Simulation summary

O adatom on Rh(111) precovered with 3.0 CHC per nm², 1.01 nm² cell; rev-vdW-DF2; shortest bond from adsorbate O to surface Rh 1.98 Å